Calculated properties

According to revTPSS, C14 Al2Zr has an electronic DOS in a window of about ±0.4 eV centered on the Fermi energy of 0.377 states/eV per atom. At the MS2 level, a neutral vacant Ti site (8-fold site) in Ge3Ti5 (space group P6_3/mcm) (32-atom host supercell) shows an electronic DOS in a window of about ±0.4 eV centered on the Fermi energy of 0.701 states/eV per atom. At the GGA-PBEsol level, TiVO4 (space group P-421m) shows an a-axis length of 4.558 Å and a c-axis length of 5.764 Å. According to LDA, the (11-20) facet of GaInNSb (space group R3m) (7.8 Å thick film) has a VBM depth below vacuum of 4.6 eV. At the GGA-PBEsol level, the (11-20) facet of AlIn2Sb3 (space group P3m1) (4.5 Å thick film) shows a specific surface energy of 0.4 J/m². According to LDA, an ultrathin sheet of Br3ClCuMg (space group Cm) (1-layer) (remark: doubtful) has an E_vac − EF of 6.7 eV. According to EAM (force field), Fe3Ni2 (space group R-3m) has an average volume per atom of 11 Å³ per atom. According to r²SCAN, Nb3O8Ta (space group Cmmm) has an a-axis length of 6.871 Å, a lattice constant b of 6.974 Å and a c-axis length of 5.920 Å. According to GGA-PBEsol, Al5GeH18 (space group Cm) (middle dopant pair) has a shortest Ge···Ge pair distance d_min of 4.200 Å. At the PBE0@PBE level, the (110) facet of zinc-blende GaN (space group F-43m) (8.0 Å thick film) shows a calculated minimum vertical band gap of 3.340 eV. In experiments on bulk GaN (zincblende, F-43m), the band gap is 3.3 eV (0 K, direct). At the GGA-PBE level, the (001) facet of MgZn (space group C2/m) (4.6 Å thick film) shows an E_vac − EF of 3.7 eV. At the PET-OMAD-S (machine-learned potential) level, Ge2N4Sn (space group P2_1/m) shows an average volume per atom of 14 Å³ per atom.